TaB2 (space group P6/mmm, hexagonal), V_Ta–Cl complex, Cl next to 10 B and 2 Ta
functional: r2SCAN meta-GGA
remark: the real crystal is probably full of vacancies, unlike this ideal one
Cl vibrational energy ħω (lowest of three modes, frozen host lattice): 30 meV
intermediate ħω of the three localized Cl modes in a rigid host lattice: 34 meV
highest vibrational mode energy ħω of Cl (host atoms fixed): 41 meV